Relaxed structures from a DFT study of the reaction Mo((CH3)3CN)2(N(CH3)2)2* → Mo((CH3)3CN)2(N(CH3)2)* + N(CH3)2* on Si-terminated tetragonal MoSi2(112) precovered with 2.4 N(CH3)2 per nm²

They can include metastable forms and reference structures, such as a clean host or a free molecule. Learned potentials proposed many of the starting structures, and made any amorphous part.

A slab (C8H24Mo32N4Si80), relaxed in rev-vdW-DF2 with the first 64 atoms held:
148
Lattice="12.8556 0 0 -0.0108 12.8556 0 0 0 27.5" pbc="T T F"
Si 0.033 0.033 6
Si 6.461 0.033 6
Si 3.244 3.247 6
Si 9.672 3.247 6
Si 0.028 6.461 6
Si 6.456 6.461 6
Si 3.239 9.675 6
Si 9.667 9.675 6
Si 4.03 0.817 6.673
Si 10.458 0.817 6.673
Si 0.814 4.031 6.673
Si 7.242 4.031 6.673
Si 4.025 7.245 6.673
Si 10.453 7.245 6.673
Si 0.808 10.459 6.673
Si 7.236 10.459 6.673
Mo 1.63 1.631 7.321
Mo 8.058 1.631 7.321
Mo 4.841 4.845 7.321
Mo 11.269 4.845 7.321
Mo 1.624 8.059 7.321
Mo 8.052 8.059 7.321
Mo 4.836 11.273 7.321
Mo 11.263 11.273 7.321
Si 5.657 2.445 7.968
Si 12.085 2.445 7.968
Si 2.44 5.659 7.968
Si 8.868 5.659 7.968
Si 5.652 8.873 7.968
Si 12.079 8.873 7.968
Si 2.435 12.087 7.968
Si 8.863 12.087 7.968
Si 0.015 0.015 8.641
Si 6.443 0.015 8.641
Si 3.226 3.229 8.641
Si 9.654 3.229 8.641
Si 0.01 6.443 8.641
Si 6.438 6.443 8.641
Si 3.221 9.657 8.641
Si 9.649 9.657 8.641
Mo 4.042 0.829 9.289
Mo 10.47 0.829 9.289
Mo 0.826 4.043 9.289
Mo 7.253 4.043 9.289
Mo 4.037 7.257 9.289
Mo 10.465 7.257 9.289
Mo 0.82 10.471 9.289
Mo 7.248 10.471 9.289
Si 1.642 1.643 9.937
Si 8.069 1.643 9.937
Si 4.853 4.857 9.937
Si 11.281 4.857 9.937
Si 1.636 8.071 9.937
Si 8.064 8.071 9.937
Si 4.847 11.285 9.937
Si 11.275 11.285 9.937
Si 5.639 2.427 10.609
Si 12.066 2.427 10.609
Si 2.422 5.641 10.609
Si 8.85 5.641 10.609
Si 5.633 8.855 10.609
Si 12.061 8.855 10.609
Si 2.417 12.069 10.609
Si 8.845 12.069 10.609
Mo 0.02 0.025 11.247
Mo 6.446 6.442 11.243
Mo 3.222 9.657 11.246
Mo 6.447 0.015 11.257
Mo 3.225 3.237 11.257
Mo 9.66 3.234 11.261
Mo 0.016 6.447 11.256
Mo 9.657 9.657 11.258
Si 0.802 4.033 11.845
Si 4.017 7.24 11.845
Si 10.441 7.244 11.85
Si 0.802 10.448 11.839
Si 4.03 0.809 11.861
Si 10.458 0.808 11.857
Si 7.229 4.036 11.877
Si 7.229 10.452 11.854
Si 1.655 1.62 12.742
Si 8.059 1.62 12.732
Si 4.861 4.835 12.742
Si 11.28 4.845 12.739
Si 1.628 8.056 12.737
Si 8.047 8.075 12.756
Si 4.851 11.269 12.781
Si 11.27 11.286 12.757
Mo 5.619 8.836 13.13
Mo 2.406 12.05 13.147
Mo 8.84 12.063 13.137
Mo 5.626 2.399 13.154
Mo 12.037 2.4 13.181
Mo 2.406 5.618 13.174
Mo 8.836 5.635 13.156
Mo 12.038 8.834 13.173
Si 0.039 0.032 13.832
Si 6.492 0.015 13.848
Si 9.676 3.228 13.828
Si 6.491 6.425 13.832
Si 3.249 9.655 13.844
Si 9.659 9.694 13.845
Si 3.306 3.224 13.858
Si 0.046 6.429 13.855
Si 0.898 3.825 14.3
Si 4.091 7.134 14.309
Si 10.474 7.112 14.318
Si 0.783 10.412 14.297
Si 7.227 10.394 14.446
Si 4.047 0.666 14.482
Si 10.411 0.699 14.508
Si 7.35 3.749 14.507
H 7.806 8.229 16.13
N 3.975 0.672 16.217
N 10.49 0.708 16.238
N 7.343 3.987 16.245
N 7.165 10.24 16.193
H 5.263 4.351 16.259
H 2.282 12.266 16.296
H 11.921 2.249 16.37
H 9.093 11.985 16.405
H 5.67 1.902 16.473
H 9.423 3.796 16.541
H 6.535 12.205 16.606
C 6.163 4.595 16.843
C 7.232 8.909 16.778
H 6.253 5.702 16.881
H 6.225 8.465 16.931
C 2.9 0.04 16.961
C 4.823 1.504 17.05
C 11.411 1.518 17.014
C 8.554 4.303 16.985
H 8.764 5.393 16.999
C 6.471 11.195 17.037
C 9.725 12.618 17.044
H 5.397 10.945 17.159
H 2.236 0.797 17.425
H 12.182 0.889 17.502
H 4.254 2.357 17.469
H 10.406 11.957 17.615
H 9.09 0.292 17.77
H 10.872 2.067 17.81
H 7.737 8.957 17.76
H 3.296 12.261 17.771
H 5.221 0.92 17.901
H 6.022 4.232 17.877
H 8.454 3.958 18.03
H 6.933 11.218 18.041
